Calculated properties

| formula | symmetry | system | functional | remark | result | experimental value |
|---|---|---|---|---|---|---|
| (010)-oriented HfNb₂P surface | #63 | 14.7 Å film | GGA-PBEsol | - | surface energy σ 2.49 J/m^2 | - |
| Sr2Pd2Ga | - | (100) film, about 10 Å thick (on the ordered crystal's own axes), with Eu for the outermost Sr | r²SCAN | - | N(E) within ~0.2 eV of EF 0.735 states/eV per atom; degree of spin polarisation around EF 29.85 %; maximum site-projected spin moment 6.939 Bohr magnetons | - |
| VCrCl₄I₂ | #12 | - | LDA | not the ground state; doubtful: the cell and its end members may not have kept one structure | mixing enthalpy with respect to Cmcm VCl₂I and Cmcm CrCl₂I 8.902 meV per atom | - |
| CrIr₄ | - | film with its surfaces parallel to the (110) planes, about 8 Å thick ({210} on the underlying cubic axes) | GGA-PBEsol | - | net magnetic moment μ 0.21 μB per atom | - |
| ScAl₂Si | #123 | In-on-Al substitution (In_Al), 1 in 16 | r²SCAN | - | N(E) within ~0.4 eV of EF 0.372 states/eV per atom | - |
| (100)-oriented Fe₂Co₃Ni₂ surface | #12 | 11.5 Å film | TM | - | workfunction 4.19 eV | - |
| CaZnSiGeN₄ | #82 | - | WC | - | formation enthalpy -0.71 eV per atom | - |
| Al₅GaTe₆ | #8 | - | r2SCAN+rVV10 | - | formation enthalpy -0.44 eV per atom | - |
| AuHgS | C2/m | - | r2SCAN+rVV10 | doubtful | hole effective mass (harmonic mean over directions) 0.394 m0 | - |
| Co2Pd6Ni | Fmmm | (010) surface, 11.1 Å film | HSE | - | N(E) within ~0.2 eV of EF 0.291 states/eV per atom; degree of spin polarisation around EF -18.24 % | - |
| (001)-oriented rock salt yttrium monosulphide surface | - | 13.6 Å film | HSE | - | theoretical VBM–CBM gap 0.00 eV | bulk YS (Fm-3m): band gap 0 eV (a metal, no gap) |
| ordered Cd₀.₂₅Zn₀.₇₅S₀.₇₅Se₀.₂₅ | #156 | Ga-on-Cd substitution (Ga_Cd) (next to 4 S), 1 in 8 | r²SCAN | doubtful: the moment doesn't fit the electron count, so bands are partly filled on this k-mesh | cell spin magnetic moment 0.778 Bohr magnetons; maximum site-projected spin moment 0.187 Bohr magnetons | - |